[RPBE at r2SCAN's lattice] α-alumina (space group R-3c), interstitial H atom paired with an O vacancy defect (H_{i}–Vac_{O}), charge -1, C1 symmetry, local vibrational mode: the 2nd highest of 3, a bend or wag of H across its bonds to Al and Al: harmonic frequency = 1264 1/cm
[LAK on r2SCAN geometries] amorphous In-Zn-O with In:Zn = 2:1, O atom (bonded to 3 In and 1 Zn; 3.86 Å from the defect) at an O vacancy holding one H (charge -1; as H on metal; the missing O was bonded to 3 In and 1 Zn; nearest metals Zn at 1.8 Å, In at 1.8 Å, In at 2.2 Å, Zn at 2.9 Å and In at 3.2 Å) (remark: such values missed their lab check; a learned potential made the glass; it may ionize in a larger cell; metals trap two of the electrons, and in HSE06 such forms are almost never as stable as charge +1): C_Q (e²qQ/h) of ¹⁷O = -1.13 MHz
[HSE06 (partly with r2SCAN force constants) + T-matrix and Boltzmann transport] cubic indium oxide, interstitial F atom (F_{i}), BTE-RTA, T = 300 K, q = -1, n_def = 1e20 cm⁻³, carrier-phonon scattering not included (remark: the same calculation in r2SCAN missed its lab check on dopants that give free carriers; the defect's scattering is probably a little low): phonon frequency at 50% thermal conductivity accumulation = 1.5 THz, MFP at the 50% point of the phonon thermal conductivity accumulation function = 120 nm
[RPBE on r2SCAN+rVV10 geometries] IrAl(110)/FE-Hf0.5Zr0.5O2(001) (Pca2_1)/IrAl(110) junction at zero bias (short circuit), 8 cation layers, ordered cation arrangement, CsCl-type IrAl pseudomorphic to the film, single ferroelectric domain, abrupt junctions, P relative to centrosymmetric cubic fluorite (remark: the same calculation in HSE06 missed its lab check): electron Schottky barrier height with polarization pointing away from the interface = 1.98 eV, n-type Schottky barrier with polarisation pointing towards the interface = 1.99 eV, Schottky barrier for holes ΦBp (P away from the contact) = 2.19 eV, p-type SBH (polarization into the interface) = 2.18 eV